DFT results

compound, case, method, remark, result
reaction Ru(CH2CHCHCH2)(PhEt)* → Ru(CH2CHCHCH)(PhEt)* + H* on Ru(10-15), PhEt: ethylbenzene, RPBE//rev-vdW-DF2, -, activation barrier from the adsorbed reactant 0.88 eV; energy of the transition state relative to the gas-phase reactant -0.88 eV
decomposition of the HF adsorbate to F and H adatoms on molybdenum (110), -, r2SCAN+rVV10//rev-vdW-DF2, the same calculation in rev-vdW-DF2 missed its lab check, activation barrier from the adsorbed reactant 0.11 eV; energy of the transition state relative to the gas-phase reactant -0.29 eV
"H loss from cyclo[C(C)CHCHCHCH]* to the surface, giving cyclo[C(C)CCHCHCH]* + H*, on Rh(211)", -, optB88-vdW//rev-vdW-DF2, the same calculation in rev-vdW-DF2 missed its lab check, activation barrier from the adsorbed reactant 0.91 eV
"HCN* → CN* + H* on C49 TiSi2(021) (Si-terminated, a < c < b setting)", -, rev-vdW-DF2, this method missed its lab check, activation barrier from the adsorbed reactant 1.03 eV; energy of the transition state relative to the gas-phase reactant -0.93 eV